Simulation summary

Mg2Cd3S5 in Imm2, orthorhombic, (100) biaxial strain, ε = +2% by PBEsol → E_strain 5.330 meV atom⁻¹, ⟨σ∥⟩ (tension positive) 1.804 GPa
GaAlN2 in R-3m, rhombohedral, +2.25% uniaxial strain parallel to [0001] by MACE-MPA-0 (machine-learned potential) → E_strain 6.893 meV atom⁻¹, uniaxial stress (tension positive) 10.89 GPa
Al3P2Sb in I-4m2, tetragonal, +2% uniaxial strain parallel to [001] by r2SCAN → E_strain 2.313 meV atom⁻¹, uniaxial stress (tension positive) 1.635 GPa
In3GaP2Sb2 in C2, monoclinic, (100) biaxial strain, ε = +1% by MACE-MPA-0 (machine-learned potential) → E_strain 1.109 meV atom⁻¹, ⟨σ∥⟩ (tension positive) 0.607 GPa
ZnS (zinc monosulfide) in P63mc, hexagonal, +0.5% uniaxial strain parallel to [1-100] by PET-OMAD-S (machine-learned potential) → E_strain 0.141 meV atom⁻¹, uniaxial stress (tension positive) 0.475 GPa
GaBiO4 in Cmmm, +6.75% shear strain between [100] and [001] by MACE-MPA-0 (machine-learned potential) → E_strain 8.159 meV atom⁻¹, stress in shear 3.120 GPa
In2GaAsPSb in Cm, monoclinic, [100]–[010] shear strain: +2.25% by SOGGA → E_strain 0.959 meV atom⁻¹, stress in shear 0.508 GPa
zinc-blende SiGe, (111) in-plane biaxial strain of +1.5%, no out-of-plane cell relaxation by GFN1-xTB (tight binding) → E_strain 5.666 meV atom⁻¹, ⟨σ∥⟩ (tension positive) 2.506 GPa
MgTe (magnesium telluride) in R-3m, rhombohedral, -2% uniaxial strain parallel to [11-20] by r2SCAN+D3(BJ) → E_strain 1.555 meV atom⁻¹, uniaxial stress (tension positive) -0.763 GPa
cadmium tin diphosphide chalcopyrite, [001]–[100] shear strain: +4.5% by r2SCAN → E_strain 6.947 meV atom⁻¹, stress in shear 1.938 GPa
CaMn2P2 in P-3m1, trigonal, +1.5% uniaxial strain parallel to [0001] by SevenNet-l3i5 (machine-learned potential) → E_strain 1.091 meV atom⁻¹, uniaxial stress (tension positive) 1.352 GPa
K2LaYO4 in P2/m, monoclinic, [010]–[001] shear strain: +3.38% by PBEsol → E_strain 1.970 meV atom⁻¹, stress in shear 1.101 GPa
LaY2LuO6 in P3m1, -1.5% biaxial strain in the (0001) plane by r2SCAN → E_strain 5.540 meV atom⁻¹, ⟨σ∥⟩ (tension positive) -4.293 GPa
orthorhombic perovskite lanthanum scandium oxide, (001) biaxial strain, ε = +1.6% by SevenNet-0 (machine-learned potential) → E_strain 5.038 meV atom⁻¹, ⟨σ∥⟩ (tension positive) 3.620 GPa
NiMoO3 in R-3, rhombohedral, (0001) biaxial strain, ε = +2% by PET-OMat-S (machine-learned potential) (remark: doubtful: it relaxed to a cell whose proportions differ from the given one's by over 8%) → E_strain 7.148 meV atom⁻¹, ⟨σ∥⟩ (tension positive) 5.007 GPa
MgZnO2 in Pmn21, orthorhombic, (001) biaxial strain, ε = +0.8% by r2SCAN+D4 → E_strain 0.602 meV atom⁻¹, ⟨σ∥⟩ (tension positive) 1.097 GPa
2H-barium nickel trioxide in P63/mmc, hexagonal, -2% uniaxial strain parallel to [0001] by SevenNet-0 (machine-learned potential) → E_strain 3.034 meV atom⁻¹, uniaxial stress (tension positive) -3.556 GPa
A15 V3Pt in Pm-3n, cubic, (001) biaxial strain, ε = +2.4% by CHGNet 0.3.0 (machine-learned potential) → E_strain 9.986 meV atom⁻¹, ⟨σ∥⟩ (tension positive) 4.182 GPa
TaRuNiCu in Pmmm, -2.4% biaxial strain in the (001) plane by PET-OMat-S (machine-learned potential) → E_strain 20.79 meV atom⁻¹, ⟨σ∥⟩ (tension positive) -10.99 GPa
InAlPAs in R3m, -1% biaxial strain in the (0001) plane by GFN1-xTB (tight binding) → E_strain 1.822 meV atom⁻¹, ⟨σ∥⟩ (tension positive) -1.232 GPa
B6P2AsSb3 in P3m1, trigonal, (10-10) biaxial strain, ε = -2.4% by PET-MAD-S 1.6 (machine-learned potential) → E_strain 18.43 meV atom⁻¹, ⟨σ∥⟩ (tension positive) -8.517 GPa
Si2CSn in Fmm2, orthorhombic, (010) biaxial strain, ε = -3% by HSE06 → E_strain 27.16 meV atom⁻¹, ⟨σ∥⟩ (tension positive) -7.917 GPa
tetragonal rutile tin(IV) oxide, (100) in-plane biaxial strain of +2%, no out-of-plane cell relaxation by rigid-ion Morse (force field) → E_strain 14.07 meV atom⁻¹, ⟨σ∥⟩ (tension positive) 8.988 GPa
C in Fd-3m, -1.2% biaxial strain in the (110) plane by LDA → E_strain 6.834 meV atom⁻¹, ⟨σ∥⟩ (tension positive) -16.37 GPa
InAlP2 in P-4m2, tetragonal, (001) biaxial strain, ε = +3% by PET-OMat-S+D3(BJ) (machine-learned potential) → E_strain 12.68 meV atom⁻¹, ⟨σ∥⟩ (tension positive) 2.909 GPa
anti-ReO3 tricopper nitride, (110) in-plane biaxial strain of +2.4%, no out-of-plane cell relaxation by PBEsol+U → E_strain 11.97 meV atom⁻¹, ⟨σ∥⟩ (tension positive) 5.446 GPa
BaTeSe2 in P4mm, tetragonal, (001) biaxial strain, ε = +2% by PBEsol → E_strain 10.55 meV atom⁻¹, ⟨σ∥⟩ (tension positive) 2.672 GPa
α-cristobalite germanium(IV) oxide in P41212, tetragonal, (100) biaxial strain, ε = -0.5% by rev-vdW-DF2 → E_strain 0.119 meV atom⁻¹, ⟨σ∥⟩ (tension positive) -0.239 GPa
Be2Cd2ZnHgS6 in Cm, monoclinic, [100]–[010] shear strain: +1.5% by MACE-MPA-0 (machine-learned potential) → E_strain 0.208 meV atom⁻¹, stress in shear 0.209 GPa
zinc-blende cadmium(II) telluride, +4.5% [110] uniaxial strain, lateral dimensions fixed by SCAN+rVV10 → E_strain 12.08 meV atom⁻¹, uniaxial stress (tension positive) 2.838 GPa
HfSSe in P3m1, -2.4% biaxial strain in the (0001) plane by rev-vdW-DF2 → E_strain 14.11 meV atom⁻¹, ⟨σ∥⟩ (tension positive) -4.108 GPa
Cd3Hg2S4Te in Imm2, orthorhombic, (100) biaxial strain, ε = +3% by PBEsol (remark: doubtful: it relaxed to a cell whose proportions differ from the given one's by over 8%) → E_strain 12.05 meV atom⁻¹, ⟨σ∥⟩ (tension positive) 2.412 GPa